DFT results

- Ti2Pt9Au (P4/mmm): DFT-r2SCAN EFG V_zz (Au) 6.10 ×10²¹ V/m², EFG asymmetry parameter η at the Au site 0.00
- SrPt4Ge12 (Im-3): DFT-r2SCAN EFG V_zz (Pt) 5.24 ×10²¹ V/m², EFG asymmetry parameter η at the Pt site 0.00
- Au1 C1 Ni1 Y2 (P4/mmm): DFT-r2SCAN EFG V_zz (Au) -6.40 ×10²¹ V/m², EFG asymmetry parameter η at the Au site 0.00, Au NQCC (absolute value) 84.7 MHz, highest-frequency Au NQR line 42.3 MHz
- Ga4 Ge3 Pt1 Sr2 (P4̄m2): DFT-r2SCAN EFG V_zz (Pt) -11.1 ×10²¹ V/m², EFG asymmetry parameter η at the Pt site 0.00
- Rh5Ir2Pt5 (C2/m): DFT-r2SCAN EFG V_zz (Ir) -0.90 ×10²¹ V/m², EFG asymmetry parameter η at the Ir site 0.59, Ir NQCC (absolute value) 17.7 MHz, highest-frequency Ir NQR line 9.37 MHz
- Au2 Pt1 Zn7 (P3m1): DFT-r2SCAN EFG V_zz (Pt) 4.99 ×10²¹ V/m², EFG asymmetry parameter η at the Pt site 0.00
- Au5 La6 Pt1 (Immm): DFT-r2SCAN EFG V_zz (Pt) 3.52 ×10²¹ V/m², EFG asymmetry parameter η at the Pt site 0.61
- Ag2 Au1 Ba2 (Amm2): DFT-r2SCAN EFG V_zz (Au) 23.4 ×10²¹ V/m², EFG asymmetry parameter η at the Au site 0.56, Au NQCC (absolute value) 310 MHz, highest-frequency Au NQR line 163 MHz